Calculated properties

CsRb4F5 (C2/m) was studied in HSE06, where its calculated band gap equals 7.39 eV.
Within DD-r2SCANH, a neutral Se vacancy (site 2 of 2) in Pb3S2Se (Cm) (36-atom cell) is found to have a calculated widest band gap in the vicinity of the Fermi level of 0.661 eV and a calculated E_LUMO − E_HOMO of 0.441 eV.
orthorhombic BaPdZn2 (Cmcm) was studied in r²SCAN, where its average DOS within approximately ±0.2 eV of the Fermi level equals 0.441 states/eV per atom.
tetragonal WMo9 (P4/mmm) was studied in r²SCAN (remark: doubtful), where its average DOS within approximately ±0.2 eV of the Fermi level equals 0.583 states/eV per atom.
A Sb_Si center (5-fold site) in orthorhombic Ba2Al4Si3Ge (C222) (1 in every 9 substituted) was studied in r²SCAN, where its average DOS within approximately ±0.4 eV of the Fermi level equals 0.337 states/eV per atom.
Within GGA-PBEsol, monoclinic Ag2In2SeTe3 (C2) is found to have an E_form of -0.25 eV/atom.
A v_Ir^× center in tetragonal LaIr4B4 (P4_2/n) (cell size N_atoms = 36) was studied in r²SCAN, where its average DOS within approximately ±0.4 eV of the Fermi level equals 0.324 states/eV per atom.
Within r²SCAN, the (001) surface of KScTi2O6 (C2/c) (5.9 Å film) is found to have a calculated lowest direct band-gap energy E_dir of 4.034 eV.
The (100) surface plane of tetragonal Hf2TiCrN4 (I-4m2) (d_slab = 10.9 Å) was studied in WC, where its calculated band gap equals 0.00 eV.
Within MS-PBEl, the (010) surface plane of monoclinic YZr5N6 (C2/m) (d_slab = 4.9 Å) (remark: doubtful: it includes the strain energy of another functional's geometry) is found to have a surface formation energy of 2.93 J/m².
Within HSE12, triclinic AuCoF6 (P-1) is found to have a calculated band gap of 3.75 eV.
Within r2SCAN+SOC, orthorhombic TaTi2Mo5 (Fmmm) is found to have an average DOS within approximately ±0.4 eV of the Fermi level of 0.937 states/eV per atom.